Calculated properties

Compound, System, Functional, Net Bader charge on the adsorbate [e], Work function change on adsorption [eV]
"RuCpEt(CO)2 adsorbed on Ru(0001), with a full layer of H in fcc hollows", molecularly adsorbed at 0.99 per nm², r2SCAN+rVV10, -0.01, -0.20